Relaxed structures from a DFT study of an ordered monolayer of the alkyne C14H26 (R-C≡CH → RCC* + ½ H2, R = dodecyl) on bare NiAl(110)

They can include metastable forms, forms that only their symmetry keeps from distorting, and reference structures, such as a clean host or a free molecule. Many lattices were held, and may come from another functional. Learned potentials proposed many of the starting structures, and made any amorphous part.

A slab (8 Al, 14 C, 25 H and 8 Ni atoms), relaxed in rev-vdW-DF2 with the first 8 atoms held:
55
Lattice="5.7149 0 0 0 4.0411 0 0 0 42" pbc="T T F"
Al 1.429 0 1
Al 4.286 0 1
Ni 0 2.021 1
Ni 2.857 2.021 1
Ni 0 0 3.021
Ni 2.857 0 3.021
Al 1.429 2.021 3.021
Al 4.286 2.021 3.021
Al 4.28 0.024 5.043
Al 1.44 0.035 5.052
Ni 0.029 2.045 5.082
Ni 2.824 2.061 5.104
Al 4.29 1.997 7.109
Al 1.425 2.069 7.147
Ni 2.974 4.002 7.114
Ni 5.662 4 7.065
C 1.247 0.257 8.322
C 2.292 0.842 8.865
H 4.407 2.573 9.818
C 2.677 1.322 10.228
H 4.813 0.913 10.287
C 4.119 1.748 10.5
H 2.007 2.169 10.474
H 2.407 0.514 10.94
H 0.312 3.419 11.711
C 4.246 2.211 11.954
H 3.555 3.06 12.123
H 0.624 1.765 12.262
C 5.652 2.622 12.385
H 3.889 1.403 12.624
H 1.787 0.26 13.658
C 5.703 3.107 13.835
H 5.019 3.968 13.96
H 2.073 2.638 14.187
C 1.387 3.498 14.311
H 5.306 2.31 14.496
H 3.218 1.119 15.607
C 1.418 3.968 15.765
H 0.732 0.786 15.889
H 3.499 3.497 16.137
C 2.813 0.317 16.256
H 1.014 3.166 16.414
H 4.625 1.988 17.572
C 2.832 0.785 17.711
H 2.143 1.643 17.83
H 4.914 0.323 18.085
C 4.222 1.177 18.212
H 2.424 4.023 18.357
H 0.321 2.862 19.516
C 4.239 1.635 19.672
H 3.531 2.474 19.796
H 0.623 1.214 20.107
C 5.628 2.056 20.15
H 3.856 0.819 20.313
H 5.608 2.425 21.188

A slab (8 Al and 8 Ni atoms), relaxed in rev-vdW-DF2 with the first 8 atoms held:
16
Lattice="5.7149 0 0 0 4.0411 0 0 0 42" pbc="T T F"
Al 1.429 0 1
Al 4.286 0 1
Ni 0 2.021 1
Ni 2.857 2.021 1
Ni 0 0 3.021
Ni 2.857 0 3.021
Al 1.429 2.021 3.021
Al 4.286 2.021 3.021
Ni 2.855 2.022 5.035
Ni 5.714 2.022 5.039
Al 1.43 0 5.07
Al 4.285 0.001 5.068
Ni 0.001 0.005 6.996
Ni 2.858 0.006 6.997
Al 1.429 2.026 7.204
Al 4.288 2.025 7.199

A slab (8 Al, 14 C, 25 H and 8 Ni atoms), relaxed in rev-vdW-DF2 with the first 8 atoms held:
55
Lattice="-2.8575 4.0411 0 -2.8575 -4.0411 0 0 0 42" pbc="T T F"
Ni -2.857 -2.02 1
Al -4.286 0 1
Al -1.429 0 1
Ni -2.857 2.021 1
Al -1.429 -2.021 3.021
Ni -2.857 0 3.021
Ni 0 0 3.021
Al -1.429 2.021 3.021
Al -1.43 -0.038 5.003
Ni -2.866 -2.065 5.089
Al -4.286 -0.04 5.053
Ni -2.848 1.977 5.088
Ni -2.775 -0.067 7.045
Ni -0.083 -0.067 7.04
Al -4.286 1.865 7.062
Al -4.285 -1.888 7.16
C -1.425 0.675 8.38
C -1.432 -0.64 8.624
H -4.275 1.511 9.689
C -1.4 -1.443 9.906
H -2.128 2.879 10.134
H -2.336 -1.231 10.459
C -3.032 2.913 10.772
H -0.253 -0.096 11.161
H -2.815 0.888 11.475
C -2.889 1.905 11.911
H -3.617 -1.883 12.199
H -3.811 1.905 12.526
C -1.681 2.149 12.814
H -4.609 -0.885 13.27
H -1.478 0.09 13.444
C -1.549 1.093 13.911
H -2.279 -2.722 14.247
H -2.48 1.077 14.513
C -3.214 -2.739 14.842
H -3.285 -1.742 15.32
H -3.034 3.27 15.438
C -0.25 0.223 15.921
H -3.842 0.432 16.289
H -1.191 0.202 16.507
C -4.785 0.416 16.871
H -2.001 -2.63 17.352
H -1.748 2.382 17.469
C -4.694 -0.665 17.949
H -2.579 -0.439 18.349
H -2.787 3.351 18.519
C -3.53 -0.459 18.918
H -3.619 0.539 19.39
H -3.348 -2.523 19.537
C -3.443 -1.527 20.009
H -1.316 -1.293 20.436
H -4.395 -1.549 20.573
C -2.28 -1.296 20.973
H -2.375 -0.324 21.483
H -2.229 -2.079 21.747

A slab (8 Al, 14 C, 25 H and 8 Ni atoms), relaxed in rev-vdW-DF2 with the first 8 atoms held:
55
Lattice="-2.8575 4.0411 0 -2.8575 -4.0411 0 0 0 42" pbc="T T F"
Ni -2.857 -2.02 1
Al -4.286 0 1
Al -1.429 0 1
Ni -2.857 2.021 1
Al -1.429 -2.021 3.021
Ni -2.857 0 3.021
Ni 0 0 3.021
Al -1.429 2.021 3.021
Al -4.279 -0.007 5.048
Al -1.429 -0.009 5.039
Ni -2.873 -2.032 5.069
Ni -2.851 2.013 5.073
Al -4.287 -1.992 7.14
Ni -2.729 0.047 7.097
Ni -0.062 0.023 7.114
Al -4.293 2.008 7.064
C -4.441 -0.16 8.386
C -3.299 -0.331 8.984
H -1.504 -0.582 10.091
H -2.791 -2.748 10.185
C -2.595 -0.596 10.257
C -3.004 -1.932 10.899
H -2.82 0.236 10.958
H -4.098 -1.939 11.065
H -4.033 1.921 12.036
H -5.206 -0.302 12.103
C -2.268 -2.187 12.212
C -2.596 -3.544 12.829
H -2.505 -1.384 12.937
H -0.831 0.423 12.997
H -3.628 0.333 13.975
H -1.906 2.123 14.046
C -4.719 0.243 14.143
C -2.166 2.924 14.766
H -4.975 1.042 14.867
H -3.256 2.833 14.937
H -3.192 -1.256 15.909
H -1.453 0.525 16.011
C -4.282 -1.352 16.081
C -1.717 1.334 16.72
H -4.542 -0.548 16.796
H -2.807 1.237 16.893
H -2.742 -2.828 17.862
H -0.994 -1.044 18.013
C -0.974 1.121 18.038
H -4.091 -2.103 18.738
C -1.267 -0.222 18.703
H -2.358 -0.319 18.868
H -5.161 -0.315 19.86
C -0.534 -0.41 20.031
H -3.423 1.451 20.04
H -0.806 0.416 20.714
C -3.695 2.293 20.699
H -1.912 -1.842 20.927
H -3.14 2.172 21.643

A slab (8 Al and 8 Ni atoms), relaxed in rev-vdW-DF2 with the first 8 atoms held:
16
Lattice="-2.8575 4.0411 0 -2.8575 -4.0411 0 0 0 42" pbc="T T F"
Ni -2.857 -2.02 1
Al -4.286 0 1
Al -1.429 0 1
Ni -2.857 2.021 1
Al -1.429 -2.021 3.021
Ni -2.857 0 3.021
Ni 0 0 3.021
Al -1.429 2.021 3.021
Ni -2.859 -2.022 5.028
Ni -2.856 2.02 5.029
Al -4.286 0 5.069
Al -1.429 -0.002 5.064
Ni -2.852 0.001 7.005
Ni -0.005 0.001 7.006
Al -4.286 -2.016 7.188
Al -4.286 2.018 7.186

A slab (20 Al, 28 C, 50 H and 20 Ni atoms), relaxed in rev-vdW-DF2 with the first 20 atoms held:
118
Lattice="2.8575 8.0821 0 -5.7149 4.0411 0 0 0 42" pbc="T T F"
Ni -2.857 2.021 1
Ni 0 2.021 1
Al -4.286 4.041 1
Al -1.429 4.041 1
Al 1.429 4.041 1
Ni -2.857 6.062 1
Ni 0 6.062 1
Al -1.429 8.082 1
Al 1.429 8.082 1
Ni -2.858 10.103 1
Ni 0 0 3.021
Al -1.429 2.021 3.021
Ni -2.857 4.041 3.021
Ni 0 4.041 3.021
Al -4.286 6.062 3.021
Al -1.429 6.062 3.021
Al 1.429 6.062 3.021
Ni -2.857 8.082 3.021
Ni 0 8.082 3.021
Al -1.429 10.103 3.021
Ni 0.016 1.999 5.014
Al 1.417 4.049 5.039
Ni -0.02 6.092 5.027
Al 1.443 8.076 5.045
Al -4.268 4.032 5.065
Al -1.433 4.033 5.055
Ni -2.854 6.049 5.118
Al -1.449 8.073 5.056
Ni -2.837 10.085 5.097
Ni -0.019 10.096 5.088
Ni -0.01 4.048 6.998
Al -1.372 2.034 7.106
Al -4.343 6.048 7.108
Al 1.371 6.063 7.134
Ni 2.817 8.044 7.092
Ni -3.049 8.082 7.12
Ni 0.085 8.135 7.06
Al -1.418 10.065 7.141
Ni -2.694 4.112 7.173
Al -1.371 6.103 7.156
C -1.276 8.128 8.322
C -4.444 3.766 8.365
C -3.339 3.563 9.019
C -2.379 7.974 8.989
H -0.809 2.717 9.826
H -3.412 6.736 10.318
C -3.021 7.774 10.298
H -1.903 1.43 10.37
C -2.777 3.422 10.383
H -3.922 8.414 10.361
C -1.59 2.472 10.573
H -2.452 4.439 10.688
H -0.204 7.297 10.689
H -3.598 3.142 11.073
H -4.812 5.787 11.438
H -1.178 6.049 11.48
C -2.093 8.015 11.494
H -1.769 9.073 11.488
C -0.863 7.109 11.558
C -1.003 2.604 11.979
H -0.661 3.649 12.12
H -0.185 0.611 12.232
H 1.843 6.592 12.203
C 0.165 1.66 12.258
H -2.69 7.88 12.414
H -1.797 2.447 12.738
C -0.094 7.315 12.862
H 0.216 8.376 12.935
H -2.886 5.33 13.015
H 0.834 5.36 12.973
C 1.135 6.425 13.039
C -4.862 5.989 13.595
H -4.592 7.063 13.637
H -0.78 7.149 13.716
H -3.864 4.074 13.782
C -3.607 5.15 13.837
H -1.914 10.037 13.789
H 0.135 1.793 14.424
C 1.833 6.678 14.377
H 2.104 7.75 14.446
H -0.941 4.816 14.579
H -2.908 8.797 14.556
C -2.636 9.869 14.612
C -2.926 5.443 15.174
H -2.677 6.521 15.229
H 1.11 6.502 15.197
H -1.904 3.541 15.33
H 0.023 9.497 15.32
C -1.658 4.619 15.4
C -1.946 10.137 15.95
H -3.639 5.26 16.002
H -0.957 8.217 16.036
H -1.681 11.21 16.022
H 1.002 4.25 16.142
C -0.69 9.287 16.143
C -0.977 4.894 16.742
H -0.878 0.822 16.814
H -0.722 5.97 16.811
H -2.655 9.945 16.777
H 0.027 2.983 16.888
C 0.284 4.058 16.963
H 1.015 7.584 17.473
C 0.01 9.495 17.485
H -2.591 2.483 17.609
H -1.693 4.703 17.565
C 1.276 8.647 17.629
H -2.766 7.65 17.722
C 0.968 4.319 18.305
H -0.691 9.252 18.307
H 1.249 5.388 18.37
H -3.775 6.418 18.508
C -3.51 7.488 18.52
H 0.024 0.113 19.043
C -0.89 0.726 18.981
H 0.244 4.148 19.123
H -0.603 1.775 19.159
H -3.022 7.702 19.483
H 1.303 8.502 19.805

A slab (20 Al and 20 Ni atoms), relaxed in rev-vdW-DF2 with the first 20 atoms held:
40
Lattice="2.8575 8.0821 0 -5.7149 4.0411 0 0 0 42" pbc="T T F"
Ni -2.857 2.021 1
Ni 0 2.021 1
Al -4.286 4.041 1
Al -1.429 4.041 1
Al 1.429 4.041 1
Ni -2.857 6.062 1
Ni 0 6.062 1
Al -1.429 8.082 1
Al 1.429 8.082 1
Ni -2.857 10.103 1
Ni 0 0 3.021
Al -1.429 2.021 3.021
Ni -2.857 4.041 3.021
Ni 0 4.041 3.021
Al -4.286 6.062 3.021
Al -1.429 6.062 3.021
Al 1.429 6.062 3.021
Ni -2.857 8.082 3.021
Ni 0 8.082 3.021
Al -1.429 10.103 3.021
Ni -2.857 2.021 5.033
Ni -0.003 2.022 5.031
Ni -2.857 6.059 5.036
Ni -0.004 6.061 5.028
Ni -2.859 10.104 5.033
Al -4.284 4.041 5.067
Al -1.426 4.039 5.067
Al -4.285 8.082 5.064
Al -1.429 8.083 5.062
Al 1.427 8.081 5.063
Ni -0.004 0.002 6.995
Ni -2.855 4.043 6.997
Ni 0.003 4.04 6.997
Ni -2.853 8.085 6.995
Ni -0.001 8.083 6.996
Al -1.428 2.021 7.193
Al -4.286 6.062 7.193
Al -1.428 6.063 7.197
Al 1.429 6.063 7.194
Al -1.43 10.104 7.192

A slab (20 Al, 28 C, 50 H and 20 Ni atoms), relaxed in rev-vdW-DF2 with the first 20 atoms held:
118
Lattice="-8.5724 8.0821 0 -2.8575 -4.0411 0 0 0 42" pbc="T T F"
Ni -2.857 -2.02 1
Al -4.286 0 1
Al -1.429 0 1
Ni -8.572 2.021 1
Ni -5.715 2.021 1
Ni -2.858 2.021 1
Al -10.001 4.041 1
Al -7.144 4.041 1
Al -4.286 4.041 1
Ni -8.572 6.062 1
Al -4.286 -2.021 3.021
Al -1.429 -2.021 3.021
Ni -5.715 0 3.021
Ni -2.857 0 3.021
Ni 0 0 3.021
Al -7.144 2.021 3.021
Al -4.286 2.021 3.021
Ni -8.572 4.041 3.021
Ni -5.715 4.041 3.021
Al -7.144 6.062 3.021
Ni -2.847 -2.052 5.037
Al -4.274 -0.014 5.037
Al -1.432 -0.013 5.043
Ni -2.868 2.033 5.037
Al -7.133 0.008 5.06
Ni -8.587 2.016 5.078
Ni -5.687 2.016 5.089
Al -10.014 4.012 5.085
Al -7.137 4.035 5.063
Ni -8.602 6.025 5.121
Ni -2.852 0.005 6.995
Al -4.289 -2.013 7.086
Ni -0.176 -0.031 7.147
Ni -5.563 0.087 7.076
Al -7.129 2.033 7.082
Ni -8.43 4.092 7.126
Ni -5.735 4.079 7.141
Al -1.517 -2.062 7.181
Al -4.229 2.04 7.153
Al -7.151 6.089 7.16
C -10.182 3.927 8.332
C -4.389 3.853 8.407
C -6.103 -0.525 8.929
C -9.122 3.445 8.92
H -3.528 0.055 9.479
H -4.965 -2.033 9.84
H -8.113 1.899 9.935
H -6.727 4.066 9.939
C -5.308 -1.007 10.083
C -8.53 2.9 10.164
C -4.066 -0.171 10.423
H -1.306 0.087 10.784
H -4.374 0.802 10.85
C -7.401 3.757 10.758
H -2.844 -1.878 10.893
H -9.332 2.745 10.911
H -5.963 -1.105 10.969
H -7.823 4.681 11.196
H -6.212 2.056 11.306
C -3.128 -0.918 11.369
H -4.81 4.138 11.599
C -1.86 -0.14 11.716
C -6.609 2.966 11.798
H -2.137 0.835 12.162
H -10.559 4.238 12.217
H -9.196 6.24 12.209
H -3.662 -1.185 12.301
C -5.448 3.741 12.412
H -7.282 2.606 12.6
C -0.944 -0.892 12.68
H -4.254 1.986 12.828
H -5.832 4.628 12.952
H -5.626 -0.026 13.111
C -11.143 3.944 13.112
C -4.603 2.892 13.362
H -2.895 -3.191 13.583
H -1.519 -1.183 13.581
H -7.036 6.288 13.595
H -8.429 4.303 13.727
C -6.252 -0.414 13.938
C -10.246 3.177 14.083
H -5.238 2.52 14.188
H -2.216 1.85 14.304
H -6.596 0.479 14.495
H -3.537 -0.217 14.578
C -9.042 3.971 14.586
C -5.398 -1.287 14.857
H -7.992 6.887 14.951
H -7.804 2.263 15.052
H -9.395 4.898 15.077
H -6.346 4.31 15.301
C -4.171 -0.57 15.415
C -8.174 3.175 15.56
H -3.162 2.385 15.694
H -3.044 -2.371 15.825
H -1.453 -0.431 16.041
H -4.492 0.342 15.955
C -6.986 3.949 16.128
C -3.339 -1.443 16.354
H -8.802 2.815 16.397
H -5.778 2.214 16.576
H -7.35 4.857 16.646
C -2.088 -0.751 16.891
H -7.148 0.209 16.894
C -6.144 3.119 17.098
H -3.971 -1.769 17.202
H -9.569 5.515 17.313
H -2.38 0.179 17.416
H -7.929 7.45 17.508
C -4.962 3.884 17.687
C -1.267 -1.63 17.834
H -6.792 2.752 17.915
H -5.305 4.763 18.258
C -8.574 7.137 18.345
H -4.367 3.254 18.367
H -1.897 -1.933 18.69
H -0.247 -0.041 18.925
H -7.983 6.472 18.995

A slab (20 Al, 28 C, 50 H and 20 Ni atoms), relaxed in rev-vdW-DF2 with the first 20 atoms held:
118
Lattice="-8.5724 8.0821 0 -2.8575 -4.0411 0 0 0 42" pbc="T T F"
Ni -2.857 -2.02 1
Al -4.286 0 1
Al -1.429 0 1
Ni -8.572 2.021 1
Ni -5.715 2.021 1
Ni -2.858 2.021 1
Al -10.001 4.041 1
Al -7.144 4.041 1
Al -4.286 4.041 1
Ni -8.572 6.062 1
Al -4.286 -2.021 3.021
Al -1.429 -2.021 3.021
Ni -5.715 0 3.021
Ni -2.857 0 3.021
Ni 0 0 3.021
Al -7.144 2.021 3.021
Al -4.286 2.021 3.021
Ni -8.572 4.041 3.021
Ni -5.715 4.041 3.021
Al -7.144 6.062 3.021
Ni -2.85 -1.969 5.048
Al -1.407 0.024 5.041
Al -4.311 4.024 5.044
Ni -8.537 6.091 5.049
Al -4.278 0.02 5.056
Ni -8.601 2.017 5.082
Ni -5.751 2.01 5.089
Ni -2.843 2.031 5.103
Al -7.165 4.034 5.051
Al -9.977 4.086 5.057
Ni -2.831 -3.935 6.996
Al -1.39 -1.941 7.119
Ni -5.799 -0.065 7.082
Ni -2.668 0.127 7.105
Al -7.192 1.873 7.145
Al -4.336 1.985 7.117
Ni -5.741 4.009 7.051
Ni -8.606 4.138 7.106
Al -7.17 6.192 7.148
Al -4.21 -1.944 7.164
C -4.434 -0.047 8.342
C -7.191 3.388 8.316
C -6.998 4.669 8.66
C -3.308 -0.294 8.951
H -3.056 -2.763 9.867
H -9.474 2.349 9.911
H -1.532 -0.659 10.036
C -6.761 5.3 10.018
H -7.528 0.692 10.085
C -2.621 -0.668 10.205
H -5.935 2.59 10.395
H -7.679 5.153 10.619
C -3.041 -2.058 10.722
C -5.553 4.696 10.752
H -2.831 0.101 10.974
H -4.075 -2.013 11.114
C -5.766 3.27 11.252
H -9.625 5.494 11.323
H -8.224 7.465 11.417
H -3.678 2.744 11.475
H -8.179 1.311 11.612
C -2.064 -2.577 11.773
H -4.972 0.636 11.886
H -6.694 3.233 11.859
C -4.596 2.761 12.096
C -10.957 4.102 12.282
H -2.007 -1.874 12.625
H -8.91 3.527 12.643
C -4.838 1.377 12.699
H -0.5 0.066 12.812
H -4.397 3.48 12.914
H -7.472 5.497 12.925
H -2.76 0.903 13.106
C -9.867 3.554 13.202
H -5.798 1.388 13.254
H -4.12 -1.201 13.462
C -3.728 0.92 13.646
C -7.301 6.204 13.758
H -9.704 4.256 14.042
H -8.092 1.613 14.073
C -3.985 -0.453 14.267
H -8.249 6.228 14.331
H -6.607 3.57 14.393
H -3.604 1.669 14.452
H -1.91 -0.927 14.677
C -6.18 5.675 14.651
H -4.947 -0.429 14.815
H -3.252 -3.037 14.977
C -2.88 -0.921 15.215
C -6.45 4.286 15.223
H -8.865 2.345 15.481
H -4.377 3.778 15.555
C -3.14 -2.307 15.802
H -7.401 4.303 15.792
H -5.74 1.673 15.877
H -2.761 -0.189 16.034
C -5.326 3.782 16.127
H -9.645 5.304 16.242
H -4.113 -2.303 16.331
H -8.145 7.229 16.463
C -5.572 2.39 16.703
C -2.052 -2.79 16.761
H -3.495 1.878 16.986
H -5.175 4.5 16.955
H -6.51 2.397 17.293
C -10.885 3.89 17.309
H -4.859 -0.235 17.391
H -1.957 -2.076 17.601
C -4.426 1.893 17.584
H -8.805 3.376 17.728
H -0.424 -0.157 17.842
C -4.677 0.511 18.181
C -9.782 3.39 18.241
H -4.25 2.621 18.397
H -7.128 6.408 18.599
H -3.819 0.164 18.78
H -5.562 0.519 18.837
H -9.681 4.041 19.125

A slab (20 Al and 20 Ni atoms), relaxed in rev-vdW-DF2 with the first 20 atoms held:
40
Lattice="-8.5724 8.0821 0 -2.8575 -4.0411 0 0 0 42" pbc="T T F"
Ni -2.857 -2.02 1
Al -4.286 0 1
Al -1.429 0 1
Ni -8.572 2.021 1
Ni -5.715 2.021 1
Ni -2.858 2.021 1
Al -10.001 4.041 1
Al -7.144 4.041 1
Al -4.286 4.041 1
Ni -8.572 6.062 1
Al -4.286 -2.021 3.021
Al -1.429 -2.021 3.021
Ni -5.715 0 3.021
Ni -2.857 0 3.021
Ni 0 0 3.021
Al -7.144 2.021 3.021
Al -4.286 2.021 3.021
Ni -8.572 4.041 3.021
Ni -5.715 4.041 3.021
Al -7.144 6.062 3.021
Ni -2.853 -2.017 5.038
Ni -8.574 2.022 5.038
Ni -5.717 2.023 5.04
Ni -2.856 2.026 5.04
Ni -8.57 6.065 5.04
Al -7.145 0.002 5.071
Al -4.285 0.004 5.075
Al -1.427 0.003 5.068
Al -10.001 4.044 5.072
Al -7.145 4.041 5.069
Ni -2.86 -4.034 7.008
Ni -5.72 0.004 7.005
Ni -2.848 0.005 7.004
Ni -8.569 4.043 7.005
Ni -5.725 4.042 7.005
Al -4.284 -2.01 7.203
Al -7.15 2.018 7.206
Al -4.289 2.024 7.198
Al -9.998 6.064 7.21
Al -7.143 6.07 7.207
